DFT results

a-InGaZnO4, O atom (bonded to 2 Ga and 1 Zn; 3.82 Å from the defect) at interstitial H (charge -1; as H on metal; nearest metals Ga at 1.8 Å, In at 2.0 Å, Ga at 2.9 Å, In at 2.9 Å and In at 3.0 Å)
functional: LAK on r²SCAN geometries
remark: such values missed their lab check; a learned potential made the glass; usually not the lowest form at this charge
C_Q (e²qQ/h) of ¹⁷O: 4.34 MHz